DFT results

Formula & Space group & System & Functional & Remark & Total magnetic moment per atom [μB per atom] \\
\hline
Fe1 K2 Se2 & Ibam & - & LDA & - & 0.80 \\
Ce2 In2 La1 & Imm2 & -0.8% uniaxial strain along [100] & r²SCAN & - & 0.38 \\
Co2PtCu2 & R-3m & - & r²SCAN & - & 0.78 \\
Cr1 O4 Sb1 & Cmmm & - & PBEsol & - & 0.50 \\
Au3 Ni5 & I-4m2 & - & HSE12s & doubtful: the cell isn't fully relaxed & 0.62 \\
As1 Fe8 P2 Sb5 & Cm & - & HISS & - & 1.00 \\
Co3 Ga1 & Fm-3m & - & LDA (VWN) & - & 0.98 \\
FePd4Au & Pmmm & spins up-up-down-down & PBEsol & - & 0.00 \\
Ag2 Fe1 S4 Sn1 & Fmm2 & - & PBEsol & - & 0.00 \\
Ba1 O4 Ru1 & I4$_{1}$/a & - & HSE06 & not the ground state & 0.33 \\
Ba1 Mn1 O6 Sr1 Zr1 & F-43m & spins parallel & HSE06 & - & 0.30 \\
Ca2 O6 Pt1 Ru1 & C2/m & - & r²SCAN+SOC & - & 0.20 \\